Computed values

compound & functional & remark & distance to the nearest Al atom (at the step's foot) [Å] & magnitude of its Hirshfeld spin moment (at the step's foot) [μB] \\
\hline
a single Mn adatom at a B step (with a triangular microfacet) of Al(111) & r²SCAN+rVV10 & the adatom is metastable, as it's lower once it enters or rearranges the surface & 2.56 & 4.08 \\